Calculated properties

tetragonal perovskite strontium tin oxide, under 2.5 GPa by r2SCAN → ΔH relative to Pm-3m -30.12 meV atom⁻¹
cubic BaZrO3 in Pm-3m, at 8 GPa, started as P4mm by PET-OMat-S (machine-learned potential) → ΔH relative to Pm-3m 0.00 meV atom⁻¹